Q: What does DFT (PBEsol) give for La₂MnTiS₆ (Fm3̄m)?
A: The volumetric mass density is 4.911 g/cm3, the mean NN distance is 2.464 Å, the unit-cell edge length a is 9.185 Å and the Mn-site bond length averaged over the 6 nearest neighbours is 2.258 Å.

Q: What does DFT (PBEsol) give for stannite Cu2ZnGeS4 (I-42m)?
A: The electron band mass is 0.10 mₑ.

Q: What does vdW-DF-cx give for ordered W₀.₂₅Mo₀.₇₅O₃ (Pm) (uniaxial strain ε = +0.75% along [100])?
A: The hole effective mass (harmonic mean over directions) is 1.748 mₑ.

Task: estimate the SevenNet-l3i5 (machine-learned potential) result for BaTiGe (P4/nmm) (under biaxial strain of -1.6% in the (001) plane).
Answer: E_strained − E_unstrained 2.571 meV/atom and mean in-plane stress (negative in compression) -0.854 GPa

Task: estimate the r²SCAN+rVV10 result for ordered Sn₀.₅Ge₀.₂₅Si₀.₂₅N (Pmc2₁) (remark: doubtful).
Answer: hole effective mass (harmonic mean over directions) 0.433 mₑ

Q: What does HSE06 hybrid DFT give for a sheet of GeBi2Te4 (+2% uniaxial strain along a shortest lattice vector)?
A: The E_vac − E_CBM is 4.22 eV.

Q: What does DFT (PBEsol) give for ordered In₀.₂₅Ga₀.₂₅Al₀.₅N (I4̄) (at a pressure of 7.5 GPa)?
A: The unit-cell edge length a is 4.507 Å, the c-axis lattice parameter is 8.934 Å, the volumetric mass density is 5.390 g/cm3, the mean NN distance is 1.909 Å, the d_min(In–first shell) is 2.107 Å and the maximum first-shell bond length around indium is 2.107 Å.

Task: estimate the DFT (PBEsol) result for Ni₂GaAs (Pmc2₁) (under biaxial strain of +1% in the (001) plane).
Answer: maximum first-shell bond length around gallium 2.525 Å and (001) out-of-plane strain -1.155 %

Q: What does LAK give for AgInClBr (Amm2) (remark: doubtful: it includes the strain energy of another functional's geometry)?
A: The E_form is -0.89 eV atom⁻¹.

Q: What does DFT (PBE) give for HgZnTe2 (P3m1) (remark: doubtful: it includes the strain energy of another functional's geometry)?
A: The E_form is -0.28 eV atom⁻¹.

Q: What does PET-MAD-S 1.6+D3(BJ) (machine-learned potential) give for Be₃CS (P3m1) (under biaxial strain of -3.6% in the (0001) plane) (remark: doubtful: it relaxed to a cell whose proportions differ from the given one's by over 8%)?
A: The mean atomic volume is 10.5 Å³ per atom.

Q: What does DFT (PBE) give for LiAu₂ (Cmmm)?
A: The electronic DOS in a window of about ±0.4 eV centered on the Fermi energy is 0.254 states/eV per atom.

Task: estimate the r2SCAN meta-GGA result for CaMg₂Sb₂ (P3̄m1).
Answer: volumetric mass density 3.868 g/cm3, mean NN distance 2.933 Å, unit-cell edge length a 4.662 Å, c-axis lattice parameter 7.577 Å and Sb-site bond length averaged over the 7 nearest neighbours 3.041 Å
Experimentally, it has a density of 3.95 g/cm³ (Al2CaSi2 type, direct density measurement) and a = 4.66, c = 7.58 Å (Al2CaSi2 type, X-ray diffraction).

Q: What does DFT (PBEsol) give for ordered Sc₀.₂₅Ga₀.₅Al₀.₂₅N (P4̄2m)?
A: The mean atomic volume is 11.8 Å³ per atom.

Q: What does DFT (PBEsol) give for CuAu-ordered GaP₀.₅As₀.₅?
A: The C33 is 121.7 GPa, the C44 is 60.55 GPa, the Poisson's ratio (Hill) is 0.242, the HV (empirical estimate) is 7.241 GPa, the polycrystalline longitudinal sound velocity is 5.431 km/s and the isotropic aggregate VS is 3.170 km/s.

Task: estimate the PET-MAD-S 1.6 (machine-learned potential) result for Ti₄Co₇Ge₆ (Im3̄m) (uniaxial strain ε = -1% along [111]).
Answer: mean atomic volume 12.8 Å³ per atom

Task: estimate the r²SCAN+rVV10 result for RhCu (P6₃/mmc) (fixed CoCu cell).
Answer: calculated band gap 0.00 eV

Task: estimate the DFT (PBEsol) result for Ni3Fe2S2 (R-3m).
Answer: volumetric mass density 6.610 g/cm3, mean NN distance 2.219 Å, unit-cell edge length a 5.117 Å, c-axis lattice parameter 11.70 Å and Fe-site bond distance averaged over the first neighbor shell 2.478 Å

Task: estimate the DFT (PBE) result for ordered Hf₀.₇₅Zr₀.₂₅O₂ (P1).
Answer: unit-cell edge length a 5.076 Å, unit-cell edge length b 5.108 Å, c-axis lattice parameter 5.301 Å, volumetric mass density 9.117 g/cm3 and mean NN distance 2.074 Å

Q: What does DFT (PBE) give for Fe₃SSe₂ (P6₃/mmc) (remark: doubtful)?
A: The electronic DOS in a window of about ±0.4 eV centered on the Fermi energy is 0.927 states/eV per atom, the electron spin polarization in an energy window around EF is -4.22 % and the largest local magnetic moment (spin contribution) is 1.309 μ_B.

Q: What does HSE06@PBE give for Rb2AgInF6 (Fm-3m)?
A: The calculated band gap is 3.60 eV.

Task: estimate the rev-vdW-DF2 result for Hf2ZrSe4Te2 (P3m1) (+2% biaxial strain in the (0001) plane).
Answer: calculated band gap 0.00 eV

Task: estimate the GLLB-SC result for CdZn₂O₃ (Cm) (uniaxial strain ε = +1.5% along [100]).
Answer: calculated band gap 1.53 eV

Q: What does PW91 give for Ag₂ZnPbS₄ (I4̄2m) (remark: doubtful: it includes the strain energy of another functional's geometry)?
A: The E_form is -0.28 eV atom⁻¹.